Calculated properties

Formula & System & Method & Remark & Quadrupole coupling C_Q of ¹⁷O [MHz] \\
\hline
a-InGaZnO4 (low density, 5.24 g/cc) & O atom (bonded to 1 Ga and 2 Zn; 2.67 Å from the defect) at an O vacancy (charge 0; the missing O was bonded to 1 In and 3 Zn; nearest metals Zn at 1.8 Å, In at 1.9 Å, Zn at 2.3 Å and Zn at 2.7 Å) & LAK on r2SCAN geometries & such values missed their lab check; a learned potential made the glass & 4.89 \\